Calculated properties

Compound; Space group; Functional; avg. Bader charge (Co) [e]; avg. Bader charge (H) [e]; avg. Bader charge (C) [e]; avg. Bader charge (O) [e]; avg. Bader charge (Cl) [e]
C4H8Cl2CoO2; C2/c; r2SCAN+rVV10; 1.30; 0.07; 0.44; -1.12; -0.68